First-principles data

An O atom (bonded to 3 Ga; 2.80 Å from the defect) at interstitial H (charge -1; as a hydroxyl; nearest metals Ga at 2.2 Å, Ga at 2.2 Å, Zn at 2.4 Å, Ga at 2.9 Å and Ga at 3.1 Å) in gallium zinc oxide (amorphous, 2 Ga per 1 Zn) was studied in HSE06 on r2SCAN geometries (remark: such values missed their lab check; a learned potential made the glass; metals trap two of the electrons), where its ¹⁷O QCC (C_Q) equals 4.78 MHz.
An O atom (bonded to 1 In and 3 Ga at 1.95 to 2.19 Å) in indium gallium oxide (amorphous, 1 In per 2 Ga) (melt-quench model no. 3, without defects) was studied in LAK on r2SCAN geometries (remark: such values missed their lab check; a learned potential made the glass), where its ¹⁷O QCC (C_Q) equals 2.65 MHz.